Simulation summary

With LAK ΔSCF on r2SCAN geometries, we obtain for an O atom (neighbours Ga at 1.81 Å (which has 4 O), Ga at 1.84 Å (4 O), Zn at 1.92 Å (4 O)) in InGaZnO4 (amorphous, quench rate = 3 K/ps) (defect-free, quenched sample 4) (remark: not checked against measurements; a learned potential made the glass) a core-level O 1s binding-energy shift (relative to its element's mean in the defect-free film) of 0.11 eV. With r2SCAN ΔSCF on r2SCAN+rVV10 geometries, we obtain for an O atom (in C5H7O2; bonded to C, and to 3 Mo of the surface; one of 2 alike) of reacted acetylacetone (enol) (split into C5H7O2 (on Mo) and H (on Mo)) on Mo(110), with half a layer of O in threefold hollows (2×1) (coverage 0.89 per nm²) (remark: not checked against measurements; other products may be lower) a core-level O 1s binding-energy shift (relative to O bonded to C in gaseous Hacac, after adding the adsorbate-free surface's work function) of 0.21 eV, an initial-state part of the O 1s shift (relative to O bonded to C in gaseous Hacac, after adding the adsorbate-free surface's work function) of 3.23 eV and a final-state (screening) part of the O 1s shift (relative to O bonded to C in gaseous Hacac, after adding the adsorbate-free surface's work function) of -3.02 eV. Calculations on substitutional As on the Al site in corundum (aluminum oxide) (charge 0, atom: O with 3 Al at 1.85 to 1.98 Å and 1 As at 2.14 Å, 2.1 Å from the defect) with r2SCAN ΔSCF (remark: such values missed their lab check) yield a core-level O 1s binding-energy shift (relative to the perfect crystal) of -0.34 eV, an initial-state part of the O 1s shift (relative to the perfect crystal) of 0.21 eV and a final-state (screening) part of the O 1s shift (relative to the perfect crystal) of -0.55 eV. With r2SCAN ΔSCF on r2SCAN+rVV10 geometries, we obtain for an O atom (in C6H15HfO3; bonded to C and Hf; one of 3 alike) of the adsorbed product of the step O-H* + Hf(OEt)4 → O-Hf(OEt)3* + EtOH on hydroxylated α-cristobalite SiO2(101) (single silanols, 4.9 OH/nm²) (coverage 0.61 per nm²) (remark: not checked against measurements; the product may have lower forms) a core-level O 1s binding-energy shift (relative to O bonded to C and Hf in gaseous Hf(OEt)4) of 0.06 eV, an initial-state part of the O 1s shift (relative to O bonded to C and Hf in gaseous Hf(OEt)4) of 0.64 eV and a final-state (screening) part of the O 1s shift (relative to O bonded to C and Hf in gaseous Hf(OEt)4) of -0.58 eV. With PBEsol ΔSCF on r2SCAN+rVV10 geometries, we obtain for an O atom (bonded to C and Hf, and to Si of the surface) of intact adsorbed Hf(OMe)4 on amorphous Si3N4 with 4.3 NH2 and 4.3 NH per nm² (coverage 0.86 per nm²) (remark: not checked against measurements; one small patch, and a learned potential made the glass; the surface is metastable, as it has a lower form) a core-level O 1s binding-energy shift (relative to O bonded to C and Hf in gaseous Hf(OMe)4) of -0.84 eV. With HSE06 ΔSCF on r2SCAN geometries, we obtain for an O atom (neighbours Zn at 1.93 Å (which has 4 O), Zn at 1.94 Å (4 O), In at 2.01 Å (5 O), Zn at 2.16 Å (5 O)) in amorphous In-Ga-Zn oxide (In:Ga:Zn = 4:1:1) (defect-free, quenched sample 1) (remark: not checked against measurements; a learned potential made the glass) a core-level O 1s binding-energy shift (relative to its element's mean in the defect-free film) of 0.00 eV. With LAK ΔSCF on r2SCAN geometries, we obtain for an O atom (neighbours Ga at 1.85 Å (which has 4 O), Ga at 1.99 Å (4 O), Zn at 1.99 Å (4 O), In at 2.37 Å (5 O); 2.45 Å from the defect) at an O vacancy (charge 0; the missing O was bonded to 2 In and 1 Ga; nearest metals In at 1.6 Å, Ga at 1.9 Å, In at 2.0 Å, Ga at 3.2 Å and Ga at 3.2 Å) in In-Ga-Zn oxide (amorphous, 1:3:2 metal atomic ratio) (remark: not checked against measurements; a learned potential made the glass) a core-level O 1s binding-energy shift (relative to its element's mean in the defect-free film) of 0.28 eV. Calculations on an O atom (of a hydroxyl; neighbours Zn at 1.92 Å (which has 4 O), Zn at 2.03 Å (4 O), Zn at 2.14 Å (4 O); H at 0.993 Å; 0.99 Å from the defect) at interstitial H (charge -1; as a hydroxyl; nearest metals Zn at 2.4 Å, Zn at 2.4 Å, Zn at 2.6 Å, Zn at 2.6 Å and Zn at 2.7 Å) in a-GaZnO (Ga:Zn = 1:5) with r2SCAN ΔSCF (remark: a learned potential made the glass; metals trap two of the electrons, and in HSE06 such forms are almost never as stable as charge +1; includes a lasting rearrangement of the glass; without the cell's charged background, about 0.2 eV higher per unit of positive charge) yield a core-level O 1s binding-energy shift (relative to its element's mean in the defect-free film) of 1.31 eV. Calculations on an O atom (neighbours Zn at 1.98 Å (which has 4 O), Zn at 1.99 Å (4 O), In at 2.12 Å (6 O), In at 2.38 Å (6 O)) in a-InZnO (In:Zn = 1:1) (defect-free, quenched sample 3) with r2SCAN ΔSCF (remark: not checked against measurements; a learned potential made the glass) yield a core-level O 1s binding-energy shift (relative to its element's mean in the defect-free film) of -0.06 eV. With HSE06 ΔSCF, we obtain for an O atom (bonded to 2 Si at 1.60 to 1.65 Å with an angle of 129°; 3.4 Å from the defect's centre; 1.4 Å into the amorphous SiO2 from the interface) at a Si dangling bond (backed by three Si, a model of the Pb1 centre) (charge -1; 0.4 Å into the Si from the interface) in a stack of (001)Si/SiO2 structure (remark: atoms' shifts narrowly missed their lab check; one small model of the interface) a core-level O 1s binding-energy shift (relative to the same atom without the defect) of -0.83 eV. With HSE06 ΔSCF on r2SCAN geometries, we obtain for substitutional Ge on the La site in hexagonal lanthana in P-3m1 (charge -1, atom: O with 3 La at 2.30 to 2.34 Å, 3.2 Å from the defect) (remark: such values missed their lab check) a core-level O 1s binding-energy shift (relative to the same site in the perfect crystal) of -0.60 eV and a core-level O 1s binding-energy shift (relative to the mean over O's sites in the perfect crystal) of -0.47 eV. With LAK ΔSCF on r2SCAN geometries, we obtain for an O atom (neighbours Zn at 2.05 Å (which has 4 O), In at 2.10 Å (5 O), In at 2.30 Å (6 O), In at 2.35 Å (6 O); 3.59 Å from the defect) at interstitial H (charge -1; as H on metal; nearest metals Zn at 1.6 Å, Zn at 1.7 Å, In at 3.0 Å, Zn at 3.3 Å and In at 3.4 Å) in a-InZnO (In:Zn = 2:1) (remark: not checked against measurements; a learned potential made the glass; usually not the lowest form at this charge; without the cell's charged background, about 0.2 eV higher per unit of positive charge) a core-level O 1s binding-energy shift (relative to its element's mean in the defect-free film) of 0.11 eV. Calculations on an O atom (of a hydroxyl; neighbours Ga at 1.93 Å (which has 5 O), Zn at 2.12 Å (5 O), In at 2.27 Å (5 O); H at 1.017 Å; 1.02 Å from the defect) at an O vacancy holding two H (charge +2; as one H on metal and a hydroxyl; the missing O was bonded to 2 In, 1 Ga and 1 Zn; nearest metals Zn at 1.9 Å, In at 2.2 Å, Ga at 2.4 Å, In at 2.6 Å and Zn at 3.2 Å) in In-Ga-Zn oxide (amorphous, 2:1:2 metal atomic ratio) with LAK ΔSCF on r2SCAN geometries (remark: a learned potential made the glass; without the cell's charged background, about 0.2 eV higher per unit of positive charge) yield a core-level O 1s binding-energy shift (relative to its element's mean in the defect-free film) of 1.87 eV. Calculations on an O atom (in ClMoO2; bonded to Mo, and to Hf of the surface; one of 2 alike) of the adsorbed product of the step O-H* + MoO2Cl2 → O-MoO2Cl* + HCl on hydroxylated monoclinic HfO2(-111), with 2.3 terminal OH and 2.3 bridging OH per nm² (coverage 0.76 per nm²) with PBEsol ΔSCF on r2SCAN+rVV10 geometries (remark: not checked against measurements; the product may have lower forms) yield a core-level O 1s binding-energy shift (relative to O bonded to Mo in gaseous MoO2Cl2) of -2.42 eV. With r2SCAN ΔSCF, we obtain for an O atom (neighbours Zn at 2.03 Å (which has 5 O), In at 2.04 Å (5 O), Zn at 2.05 Å (4 O), Zn at 2.11 Å (4 O); 2.87 Å from the defect) at interstitial H (charge -1; as H on metal; nearest metals Zn at 1.7 Å, Zn at 1.8 Å, In at 2.7 Å, Zn at 2.7 Å and Zn at 2.9 Å) in a-InZnO (In:Zn = 1:3) (remark: not checked against measurements; a learned potential made the glass; usually not the lowest form at this charge; without the cell's charged background, about 0.2 eV higher per unit of positive charge) a core-level O 1s binding-energy shift (relative to its element's mean in the defect-free film) of 0.12 eV. Calculations on an O atom (bonded to 2 Si at 1.64 to 1.68 Å and 1 Ti at 2.49 Å; 2.4 Å into the amorphous SiO2 from the electrode's outer plane) in a stack of amorphous SiO2 capacitor with TiN(001) electrodes and 1.7 excess O atoms per nm² with LAK ΔSCF on r2SCAN geometries (remark: atoms' shifts narrowly missed their lab check; one small model of the interface; the shift's zero is unsure by a few tenths of an eV) yield a core-level O 1s binding-energy shift (relative to the mean line 3 to 5.5 Å from the metal in the amorphous SiO2) of 0.72 eV. With LAK ΔSCF on r2SCAN geometries, we obtain for an O atom (neighbours In at 2.11 Å (which has 5 O), In at 2.12 Å (6 O), In at 2.13 Å (6 O), In at 2.34 Å (6 O)) in glassy In2O3 (defect-free, quenched sample 3) (remark: not checked against measurements; a learned potential made the glass) a core-level O 1s binding-energy shift (relative to its element's mean in the defect-free film) of 0.43 eV.